DFT results

Formula & Space group & Method & Result \\
\hline
Zn$_2$OH(OH) & Pmn2$_1$, No. 31 & r2SCANh & computed smallest direct gap 3.83 eV; ρ$_{calc}$ 4.28 g cm⁻³; energy relative to the most stable decomposition products 62 meV per atom \\
K6Bi2O & Amm2 & r2SCAN+rVV10 & G-modulus 9 GPa; elastic modulus 21 GPa \\